Ta2N [P-31m], dissolved Mn, rich limits set by the pure elements or spontaneous vacancies, ignoring other compounds; RPBE on r2SCAN geometries (remark: the same calculation in r2SCAN missed its lab check); equilibrium activation energy of diffusion by Ta vacancies, from its most stable site (Ta-rich) 5.10 eV; equilibrium activation energy of diffusion by Ta vacancies, from its most stable site (N-rich) 3.93 eV
TaN [P-6m2], Ru solute, chemical-potential range limited by precipitation of the pure elements or by vacancies forming spontaneously, without other compounds as competing phases; optB86b-vdW on r2SCAN geometries (remark: the same calculation in r2SCAN missed its lab check); equilibrium activation energy of diffusion by Ta vacancies, from its most stable site (Ta-rich) 6.17 eV; equilibrium activation energy of diffusion by Ta vacancies, from its most stable site (N-rich) 3.50 eV
Ta2C [P-3m1], Co solute, chemical-potential range limited by precipitation of the pure elements or by vacancies forming spontaneously, without other compounds as competing phases; PBEsol on r2SCAN geometries (remark: the same calculation in r2SCAN missed its lab check); equilibrium activation energy of diffusion by Ta vacancies, from its most stable site (Ta-rich) 7.96 eV; equilibrium activation energy of diffusion by Ta vacancies, from its most stable site (C-rich) 6.96 eV
TaSi2 [P6222], Ni solute, chemical-potential range limited by precipitation of the pure elements or by vacancies forming spontaneously, without other compounds as competing phases; RPBE on r2SCAN geometries (remark: the same calculation in r2SCAN missed its lab check; this route is in doubt); equilibrium activation energy of diffusion by Ta vacancies, from its most stable site (Ta-rich) 10.26 eV; equilibrium activation energy of diffusion by Ta vacancies, from its most stable site (Si-rich) 6.93 eV
TaC [Fm-3m], Al solute, chemical-potential range limited by precipitation of the pure elements or by vacancies forming spontaneously, without other compounds as competing phases; optB86b-vdW on r2SCAN geometries (remark: the same calculation in r2SCAN missed its lab check); equilibrium activation energy of diffusion by Ta vacancies, from its most stable site (Ta-rich) 8.22 eV; equilibrium activation energy of diffusion by C vacancies, from its most stable site (Ta-rich) 6.37 eV; equilibrium activation energy of diffusion by Ta vacancies, from its most stable site (C-rich) 7.62 eV; equilibrium activation energy of diffusion by C vacancies, from its most stable site (C-rich) 8.15 eV